| Formula | Symmetry | Case | Functional | Remark | Result |
|---|---|---|---|---|---|
| Ba1 Cu2 O3 | P2/m | - | SCAN | - | density of states within about 0.4 eV of the Fermi level 0.297 states/eV per atom |
| Au3 Ga1 Mg4 | P4/mmm | silicon-for-gallium substitution (Si<sub>Ga</sub>), 1 in 4 | HSE06 | - | density of states within about 0.4 eV of the Fermi level 0.269 states/eV per atom |
| FrGaP | Immm | Si substituting for P, 16.7% Si | PBEsol | - | density of states within about 0.4 eV of the Fermi level 0.278 states/eV per atom |
| Au1 Ir1 Rh1 Zn3 Zr3 | P3 | - | AM05 | - | density of states within about 0.4 eV of the Fermi level 0.608 states/eV per atom |
| Pd4 Si3 Y2 Zn1 | P-4m2 | neutral yttrium interstitial (Y<sub>i</sub>), 30-atom cell | r2SCAN | - | density of states within about 0.4 eV of the Fermi level 0.415 states/eV per atom |
| Sc6 Se5 Zn1 | C2/m | - | PBEsol | - | density of states within about 0.4 eV of the Fermi level 0.443 states/eV per atom |
| ScZn2Ge | P4/mmm | neutral Sc-on-Ge antisite, 32-atom cell | HSE06 | - | density of states within about 0.4 eV of the Fermi level 0.327 states/eV per atom |
| Zr3Ru4Ga | R-3m | Sn substituting for Ga, 1 in 4 | rev-vdW-DF2 | - | density of states within about 0.4 eV of the Fermi level 0.371 states/eV per atom |
| anti-ReO3-type sodium nitride | - | carbon-for-nitrogen substitution (C<sub>N</sub>), 1 in 8 | PBEsol | - | density of states within about 0.4 eV of the Fermi level 0.618 states/eV per atom |
| Ca2In5Ga | I4/mmm | - | r2SCAN+rVV10+SOC | - | density of states within about 0.4 eV of the Fermi level 0.460 states/eV per atom |
| C8 Nb1 Ta4 V3 | Pmm2 | neutral tantalum vacancy (Vac<sub>Ta</sub>) (site 2 of 3), 32-atom cell | r2SCAN+SOC | - | density of states within about 0.4 eV of the Fermi level 0.337 states/eV per atom |
| Ag1 In3 La3 Rh2 | P31m | neutral antisite rhodium on the lanthanum sublattice (Rh<sub>La</sub>), 27-atom cell | r2SCAN | doubtful: the average over energy may be far from the value at the Fermi level itself, and can even change the other way | density of states within about 0.4 eV of the Fermi level 0.586 states/eV per atom |
| Mg1 N4 Zr3 | I4/mmm | phosphorus-for-nitrogen substitution (P<sub>N</sub>) (next to 2 Mg and 4 Zr), 1 in 20 | BEEF-vdW | - | density of states within about 0.4 eV of the Fermi level 0.226 states/eV per atom |
| TiMo3S5Se3 | P3m1 | P substituting for Se (site 3 of 3), 1 in 9 | r2SCAN+D3(BJ) | - | density of states within about 0.4 eV of the Fermi level 0.236 states/eV per atom |
| Au5 Ca4 Si3 | Cm | - | optB88-vdW | doubtful: the average over energy may be far from the value at the Fermi level itself, and can even change the other way | density of states within about 0.4 eV of the Fermi level 0.340 states/eV per atom |
| NiB4 | R-3m | - | AM05 | - | density of states within about 0.4 eV of the Fermi level 0.184 states/eV per atom |
| CoGaSn | Ima2 | - | LDA | - | density of states within about 0.4 eV of the Fermi level 0.763 states/eV per atom |
| MgYZn | P31m | Cd substituting for Mg, 1 in 9 | HSE06 | - | density of states within about 0.4 eV of the Fermi level 0.518 states/eV per atom |
| Al1 Ir3 V2 | P4/mmm | tin-for-aluminum substitution (Sn<sub>Al</sub>), 1 in 4 | MS-PBEl | - | density of states within about 0.4 eV of the Fermi level 0.754 states/eV per atom |
| Ca1 P2 Pd2 | P2/m | - | HSE06 | - | density of states within about 0.4 eV of the Fermi level 0.256 states/eV per atom |
| Ir1 K1 Li6 O6 | R-3m | neutral oxygen interstitial (O<sub>i</sub>), 28-atom cell | PBEsol | - | density of states within about 0.4 eV of the Fermi level 0.291 states/eV per atom; spin polarisation near the Fermi level -61.95 %; net spin moment of the cell 4 μB; largest spin moment on one atom 1.044 μB |
| β-niobium subcarbide | - | hafnium-for-niobium substitution (Hf<sub>Nb</sub>), 1 in 18 | HSEsol+SOC | - | density of states within about 0.4 eV of the Fermi level 0.368 states/eV per atom |
| Ta1 Zn7 | Fm-3m | neutral zinc vacancy (V<sub>Zn</sub>) (next to 2 Ta and 10 Zn), 32-atom cell | r2SCAN | - | density of states within about 0.4 eV of the Fermi level 0.344 states/eV per atom |
| Ba8ZnGa2 | P-1 | neutral H interstitial, 33-atom cell | optPBE-vdW | - | density of states within about 0.4 eV of the Fermi level 1.036 states/eV per atom |